CH3NHCH adsorbate on Rh(111) by rev-vdW-DF2 => shortest C-Rh distance (adsorbate C, surface Rh) 2.03 angstrom, shortest N-Rh distance (adsorbate N, surface Rh) 2.12 angstrom, maximum C-H bond length within the adsorbate 1.11 angstrom, maximum C-N bond length within the adsorbate 1.48 angstrom, r(N–H) within the adsorbate 1.03 angstrom